DFT results

Rh(MeCp)(chd) adsorbed on Rh(211) precovered with 7.9 NH per nm², 1.78 nm² cell, chd: 1,3-cyclohexadiene by rev-vdW-DF2 (remark: this method missed its lab check on clean surfaces) → binding energy to the surface (negative if bound) -1.00 eV
SiH2I2 on the Si-terminated TiSi2(111) slab (Strukturbericht C54, initial F adatom density 15.4 per nm²), periodic surface cell of 1.36 square nanometres by rev-vdW-DF2 (remark: this method missed its lab check on clean surfaces; the surface itself rearranges; the layer rearranges into a lower form than its reference; the layer has a lower arrangement that the search missed; may include a further rebuilding of the surface) → binding energy to the surface (negative if bound) -0.44 eV
Ta(CH3O)5 adsorbed on N-terminated ε-TaN(10-11) by RPBE//rev-vdW-DF2 (remark: the same calculation in rev-vdW-DF2 missed its lab check; some starts fell apart, so it may be short-lived) → binding energy to the surface (negative if bound) -2.05 eV, energy of formation from Ta(s), CH4(g), H2O(g) and H2(g) 1.20 eV
MoCl5 on hydroxylated bixbyite In2O3(111) with 3.4 bridging OH per nm², undissociated, 0.56 molecules/nm² by ωB97M-V//r2SCAN+rVV10 (remark: not checked against measurements; partly dissociated, with a bond stretched by over 18%; at best metastable, as a reacted form is lower in r2SCAN+rVV10; a bond of the surface opens) → ΔE_ads (negative means binding) -3.97 eV